First-principles data

Within PBEsol, LiBe2SnGe (P4/nmm) (remark: doubtful) is found to have a D(E) averaged from about 0.2 eV below to about 0.2 eV above EF of 0.171 states/eV per atom.
Within r2SCAN+rVV10, Ru5Rh (C2/m, #12) (+2.4% biaxial strain in the (001) plane) is found to have a D(E) averaged from about 0.2 eV below to about 0.2 eV above EF of 1.081 states/eV per atom.
Er2CuAl3 (R-3m, #166) (+1.6% uniaxial strain along [0001], other dimensions held) was studied in LDA, where its D(E) averaged from about 0.2 eV below to about 0.2 eV above EF equals 3.951 states/eV per atom, its spin polarization near EF equals -86.17 %, its largest local magnetic moment (spin contribution) equals 2.395 μ_B, its E_strain equals 1.808 meV/atom and its σ (uniaxial, tension positive) equals 2.248 GPa.
MoPt2-type VNi2 (+1% uniaxial strain along [100]) was studied in LDA, where its D(E) averaged from about 0.2 eV below to about 0.2 eV above EF equals 0.838 states/eV per atom and its average Fermi velocity equals 3.543 10⁵ m/s.
AgCuAl3 (R3m, #160) was studied in r2SCAN, where its D(E) averaged from about 0.2 eV below to about 0.2 eV above EF equals 0.269 states/eV per atom.
HFeO2 (Cmcm) was studied in PBEsol (remark: not the ground state; doubtful), where its D(E) averaged from about 0.2 eV below to about 0.2 eV above EF equals 0.644 states/eV per atom.
Within GFN1-xTB (tight binding), GeSi6C (Pm) (+2% biaxial strain in the (010) plane) is found to have a D(E) averaged from about 0.2 eV below to about 0.2 eV above EF of 0.144 states/eV per atom, an E_strain of 8.843 meV/atom and a mean in-plane stress σ∥ (positive = tensile) of 3.604 GPa.
NiAs-type molybdenum mononitride was studied in PBEsol, where its D(E) averaged from about 0.2 eV below to about 0.2 eV above EF equals 0.826 states/eV per atom and its average Fermi velocity equals 3.613 10⁵ m/s.
Within PBE, a 2D form of ReMoS4 (-0.8% uniaxial strain in its plane, at right angles to a shortest lattice vector) is found to have a D(E) averaged from about 0.2 eV below to about 0.2 eV above EF of 0.506 states/eV per atom.
Within LDA, ordered HgS0.5Se0.5 (Amm2, #38) (on the lattice of Pb2SSe) (remark: doubtful) is found to have a D(E) averaged from about 0.2 eV below to about 0.2 eV above EF of 0.267 states/eV per atom.
Within PBEsol, Fe3Co2Mn (P-3m1, #164) (-1% biaxial strain in the (10-10) plane) (remark: doubtful) is found to have a D(E) averaged from about 0.2 eV below to about 0.2 eV above EF of 0.947 states/eV per atom and a spin polarization near EF of 35.40 %.
Sr2NiCoO6 (P4/mmm) was studied in PBE, where its D(E) averaged from about 0.2 eV below to about 0.2 eV above EF equals 0.845 states/eV per atom, its spin polarization near EF equals -77.55 % and its largest local magnetic moment (spin contribution) equals 1.978 μ_B.
TaNb4N5 (Amm2) (-0.8% biaxial strain in the (001) plane) was studied in r2SCAN, where its D(E) averaged from about 0.2 eV below to about 0.2 eV above EF equals 0.074 states/eV per atom, its E_strain equals 3.472 meV/atom and its mean in-plane stress σ∥ (positive = tensile) equals -6.110 GPa.
SnPb (Fm-3m, #225) was studied in PBE, where its D(E) averaged from about 0.2 eV below to about 0.2 eV above EF equals 0.618 states/eV per atom.
hcp copper (P63/mmc, #194) was studied in LDA (VWN), where its D(E) averaged from about 0.2 eV below to about 0.2 eV above EF equals 0.323 states/eV per atom and its average Fermi velocity equals 9.686 10⁵ m/s.
Within PBEsol, SrLaCuO4 (I4mm, #107) (+1.5% biaxial strain in the (001) plane) is found to have a D(E) averaged from about 0.2 eV below to about 0.2 eV above EF of 0.238 states/eV per atom, an E_strain of 3.395 meV/atom and a mean in-plane stress σ∥ (positive = tensile) of 3.059 GPa.